DFT results

1. W3IrPtAl3 (space group P3): r2SCAN+SOC (remark: doubtful: it includes the strain energy of another functional's geometry) formation energy -0.1 eV per atom
2. Sc$_2$Mn$_2$CSi$_2$ (space group I4/mmm): DFT (PBEsol) formation energy -0.7 eV per atom
3. ScHfIr$_2$ (space group I4/mmm): PET-OMAD-S (machine-learned potential) formation energy -1.0 eV per atom
4. Ba$_3$LaAg$_4$ (space group P4/mmm): MACE-MPA-0 (machine-learned potential) formation energy -0.2 eV per atom
5. RuBiAs (space group P2$_1$/c): PET-MAD-S 1.6 (machine-learned potential) formation energy -0.2 eV per atom
6. Rh$_6$CoPt$_2$ (space group C2/m): MACE-MPA-0 (machine-learned potential) formation energy 0.0 eV per atom
7. spinel MgSc2Se4 (space group Fd-3m): PET-MAD-S 1.6 (machine-learned potential) formation energy -1.8 eV per atom
8. Ti3CuZn2 (space group P4/mmm): PET-OMat-S (machine-learned potential) formation energy -0.2 eV per atom
9. InAlS3 (space group C2/m): rVV10 formation energy -0.9 eV per atom
10. YHfP2 (space group R-3m): PET-MAD-S 1.6 (machine-learned potential) formation energy -1.6 eV per atom
11. Rb2In3 (space group I4/mmm): TM (remark: doubtful: it includes the strain energy of another functional's geometry) formation energy -0.1 eV per atom
12. HfSn$_2$S$_6$ (space group C2/m): TM (remark: doubtful: it includes the strain energy of another functional's geometry) formation energy -0.9 eV per atom
13. Ti$_5$Sb (space group Cmmm): DFT-LDA (remark: doubtful: it includes the strain energy of another functional's geometry) formation energy -0.2 eV per atom
14. MgAsSe$_3$ (space group R$\bar{3}$): PET-OMAD-S+D3(BJ) (machine-learned potential) formation energy -0.5 eV per atom
15. Ba3Y2O6 (space group I4/mmm): DFT (r2SCAN) formation energy -3.3 eV per atom
16. Ba$_2$Al (space group C2/m): r2SCAN+rVV10 (remark: doubtful: it includes the strain energy of another functional's geometry) formation energy -0.1 eV per atom